Computed values

At the PET-MAD-S 1.6 (machine-learned potential) level, VSiC₂ (P3m1, no. 156) (remark: without LO-TO splitting) shows a top optical phonon of 822 cm-1.
As measured, bulk MgSiP2 (chalcopyrite, I-42d) has a band gap of 2.03 eV. According to DFT-PBE, the (010) facet of MgSiP₂ (Pna2₁, no. 33) (4.0 Å thick film) has a theoretical band gap of 1.69 eV.